First-principles data

- hexagonal Au1 Nd2 Si2 Zn1 in P-6m2: HSE03 (remark: doubtful: the cell isn't fully relaxed) magnetic moment per atom 1.20 Bohr magnetons per atom
- tetragonal Au1 Rh1 in P4/mmm: r²SCAN magnetic moment per atom 0.56 Bohr magnetons per atom